At the GGA-PBEsol level, ZnPb4Te2Se3 (Cm) shows a volume of 29.1 Å³ per atom.
At the GGA-PBEsol level, Y2SnTe4 (Cm) (at 0.5 GPa) shows a volume of 32.9 Å³ per atom.
According to MACE-MPA-0+D3(BJ) (machine-learned potential), NbOBr2I (C2) has a shear modulus (Hill average) of 12.09 GPa, a Young's modulus (Hill average) of 29.57 GPa and a Poisson's ratio (Hill average) of 0.223.
According to PET-OMAD-S (machine-learned potential), HfBi (P63/mmc) has a volume of 25.7 Å³ per atom.